At the hybrid DFT (HSE06) level, triclinic La₂₄V₇O₄₈B in P1 shows a calculated band gap of 2.65 eV.